Calculated properties

FeCo2Ni2 in Cmmm | r2SCAN meta-GGA | incompressibility 209 GPa
CuBeAl2GeAs3S2 in C222, No. 21 | r2SCAN meta-GGA | formation enthalpy -0.6 eV/atom
RbF in P63/mmc, No. 194 | a fit to the RPA's screening (on r²SCAN's bands) | inverse screening length μ 1.33 Å⁻¹
NiCo4Te4 in P-1, No. 2 | r2SCAN meta-GGA | max. atomic moment 1.90 Bohr magnetons | spontaneous magnetization 0.07 T | unsigned degree of spin polarisation at E_F 0.00 % | energy of the lowest non-ferromagnetic order relative to the ferromagnetic state -22 meV per magnetic atom
Mg12Zn3GeSe16 in I-43m, No. 217 | HSEsol | formation enthalpy -1.2 eV/atom
Li2CdGeO4 in Pmn21, No. 31 | r2SCAN meta-GGA | mass per unit volume 4.70 g/cc | E_hull (compound itself excluded from the hull) -23 meV per atom | E_coh per atom 4.37 eV/atom
KBa3Hf3O8F3 in P4/nmm, No. 129, without spin polarization | r²SCAN+rVV10 | formation enthalpy -3.7 eV/atom
TaNiBe in P4/nmm, No. 129, (110) surface plane | r2SCAN meta-GGA | specific surface energy 2.4 J m⁻²
HfGeTe in P4/nmm, No. 129, (001) surface plane, slab: large | r2SCAN meta-GGA | fluorine adsorption energy calculated with the r²SCAN functional -0.42 eV
TiNbMo in P3m1, No. 156, (21-30) surface plane | r2SCAN meta-GGA | specific surface energy 2.5 J m⁻²
BeSiN2 in Pmc21, No. 26 | a calculation of effective masses (r²SCAN on HSE06's structure, without spin-orbit coupling) | electron DOS mass 0.76 mₑ | valence-band DOS effective mass 3.23 mₑ | avg. m_h* 1.81 mₑ | minimum CB to CB+1 separation ΔE_min around the CBM 2.00 eV | lightest principal electron mass 0.35 mₑ | electron effective mass in the heaviest direction 0.60 mₑ
Au in Im-3m, No. 229 | r2SCAN meta-GGA | formation enthalpy 0.0 eV/atom
RbZr8Cl8 in R-3m, No. 166 | r²SCAN+rVV10 | mass per unit volume 4.10 g/cc | E_hull (compound itself excluded from the hull) 43 meV per atom | E_coh per atom 5.01 eV/atom | total DOS at the Fermi energy 0.40 per eV per atom
KTi2O2N in P63/mmc, No. 194 | r2SCAN meta-GGA | formation enthalpy -2.4 eV/atom
La6PtI10 in P-1, No. 2 | r²SCAN+rVV10 | formation enthalpy -1.6 eV/atom
Te7O6F30 in P-1, No. 2 | r²SCAN+rVV10 | mass per unit volume 4.59 g/cc | E_hull (compound itself excluded from the hull) 2 meV per atom | E_coh per atom 3.42 eV/atom
IrSn3 in Cmce, (111) surface | r2SCAN meta-GGA | work function φ 4.3 eV
Co2HfSi in P63/mmc, No. 194 | r2SCAN meta-GGA | shear modulus G 129 GPa | Young's modulus (Y) 323 GPa
Li2VF6 in P2/m, (101) surface | r2SCAN meta-GGA | semilocal ionization energy 7.03 eV | electron affinity χ from a semilocal functional 6.56 eV
ordered Sr0.5Ca0.5Ni2 in F-43m, No. 216, (311) surface plane | r2SCAN meta-GGA | specific surface energy 1.0 J m⁻²
NiBe3 in Pm-3m, No. 221, (111) surface plane | RPBE | RPBE-calculated oxygen adsorption energy ΔE_O* -1.85 eV | RPBE-calculated sulfur adsorption energy ΔE_S* -1.60 eV | RPBE adsorption energy difference E_ads(O) − E_ads(S) -0.25 eV
Cu2GaAlSe4 in I-4, No. 82 | r2SCAN meta-GGA | E_b (hydrogenic donor) 16.8 meV | effective donor Bohr radius a_D 42.0 angstrom | static relative permittivity ε_r screening a point charge 10.2
Ba4InAs3Te in Cmmm, No. 65 | r²SCAN+rVV10 | volume per atom 36 Å3/atom
La5Ni6MoN18 in Cm, No. 8 | HSE06 hybrid DFT | computed energy gap 0.0 eV